r²SCAN run on TiMo₃Mn₂B₄ (Amm2, #38) finished: formation energy from the elements = -0.6 eV/atom
GGA-PBEsol run on Ti₄Cr₂Ge₅(110) slab (Ibam, #72), nonmagnetic calculation finished: work function Φ = 4.8 eV
diffusion Monte Carlo on cohesion (with LDA's fixed nodes, against r2SCAN+rVV10) run on LiMgSbO₄ (P4₁22, #91) finished: DMC correction to E_coh = -0.14 eV/atom
G0W0 with spin-orbit coupling run on ZrP₂O₆F₂ (P3̄m1, #164) finished: theoretical energy gap = 7.8 eV
r²SCAN run on CsCl-type YAl(310) slab finished: E_surf = 1.3 J m⁻²
r2SCAN+rVV10 run on CaMnC (P4/nmm, #129) finished: largest atom-resolved magnetic moment = 1.86 μB, saturation magnetization = 0.00 T, magnitude of the spin polarisation of the Fermi-level density of states = 0.00 %, E(lowest non-FM order) − E(FM) = -14 meV per magnetic atom
r²SCAN run on MnRh₄ (I4/m, #87) finished: compression modulus = 229 GPa
r²SCAN run on ZrSnTe₄ (Cmc2₁, #36) finished: volume = 34 Å^3/atom
AFQMC on the volume (with the RPA's size correction) run on BeGeN₂ (Pna2₁, #33) finished: auxiliary-field QMC bulk modulus B = 202 GPa, AFQMC atomic volume = 9.24 Å^3/atom, relative change in cell volume on going from DFT to auxiliary-field QMC = 0.5 %
r2SCAN+rVV10 run on Zn₃Te₂S(331̄) slab (Cc, #9) finished: E_surf = 0.5 J m⁻²
r²SCAN run on CdP₄ (P2₁/c, #14) finished: net magnetic moment μ = 0.0 Bohr magnetons per atom
r2SCAN+rVV10 run on ordered Mg₀.₇₅Zn₀.₂₅Te (P4̄3m, #215) finished: shear modulus = 15 GPa, Young's modulus E = 40 GPa
r2SCAN+DMFT on the frontier bands at 600 K, paramagnetic run on MgMo2O4 (Fd-3m) finished: frontier-band DMFT gap in the paramagnetic phase = 2.52 eV, lasting local magnetic moment from dynamical mean-field theory for the frontier bands = 2.9 μB
r2SCAN+rVV10 run on NaCl-type LiBr finished: shear modulus = 20 GPa, Young's modulus E = 49 GPa [experiment: shear modulus = 14.7 GPa (rock salt, 300 K, Hill average of single-crystal elastic constants, ultrasonic pulse), Young's modulus = 37.67 GPa (NaCl structure, polycrystal, 298 K, Voigt-Reuss-Hill average of single-crystal constants, from single-crystal elastic constants)]
r²SCAN run on Ti₆Fe₇Al₁₆ (Fm3̄m, #225) finished: volume = 14 Å^3/atom
r²SCAN run on Zr₅CuSb₃(213̄0) slab (P6₃/mcm, #193) finished: work function Φ = 4.0 eV
r²SCAN run on Cu₂MgSiSeS₃ (Pmn2₁, #31) finished: ρ = 3.80 g/cm³, energy relative to the most stable decomposition products = 12 meV/atom, cohesive energy = 3.98 eV/atom
r²SCAN run on CaZnSi (P6₃/mmc, #194) finished: net magnetic moment μ = 0.0 Bohr magnetons per atom
r²SCAN run on Rb₂CrF₆ (I4/mmm, #139) finished: elongation at peak tensile stress = 24 %, [100] ideal tensile strength = 2.74 GPa
r²SCAN run on VWC (P3m1) finished: ρ = 11.77 g/cm³, energy relative to the most stable decomposition products = 91 meV/atom, cohesive energy = 7.08 eV/atom, density of states at the Fermi level = 0.45 per eV per atom
r2SCAN+rVV10 run on Ba₉Y₂Si₆O₂₄ (R3̄, #148) finished: compression modulus = 85 GPa
r2SCAN+rVV10 run on SrS2 (I4/mcm), (213) surface finished: E_surf = 0.8 J m⁻²
PBEsol+DMFT at 600 K with a fixed double counting run on Fe5Ni2 (I4/mmm), double counting: fixed, bands: pbesol, kelvin: 600 finished: percentage of magnetic-ion-derived states at the poorer edge of the DMFT gap Eg, reported as 0 if Eg is zero or set by a wide band = 0.00 %, DMFT average long-lived local moment per Fe atom = 1.91 μB
HSE run on karelianite (V₂O₃) finished: theoretical energy gap = 1.7 eV [experiment: V2O3 (monoclinic, C2/c): optical gap = 0.66 eV (low-temperature insulating phase)]
r2SCAN+rVV10 run on half-Heusler LiMgSb (F4̄3m, #216) finished: net magnetic moment μ = 0.0 Bohr magnetons per atom
the RPA on the bulk modulus (on r2SCAN's orbitals) run on Hf₃ZnO (Cmcm, #63) finished: RPA bulk modulus = 159 GPa
classical Monte Carlo in a field (on HSE06's couplings and r2SCAN+U's moments) run on Mn2In2O7 (Fd-3m) finished: peak magnitude of ΔSM per unit volume for μ₀ΔH = 5 T = 36.8 mJ/(cm³ K), maximum magnetocaloric entropy change per unit mass at 5 T = 5.7 J/(kg K)
r²SCAN run on YZrF₇(001) slab (P2₁, #4) finished: ionization energy = 10.4 eV
r²SCAN run on L10 TiGa finished: volume = 15 Å^3/atom
r²SCAN run on K3AlF6 (Fm-3m) finished: ρ = 2.75 g/cm³, energy relative to the most stable decomposition products = 18 meV/atom, cohesive energy = 4.56 eV/atom
derived from diffusion Monte Carlo on cohesion (with LDA's fixed nodes) and from the RPA on formation and cohesion (on r2SCAN's orbitals) run on Sr₂Se₃ (P1̄, #2) finished: cohesive-energy deficit in the random-phase approximation (RPA) = 0.22 eV/atom
r²SCAN run on HfWSi(101) slab (Pnma, #62) finished: work function Φ = 3.8 eV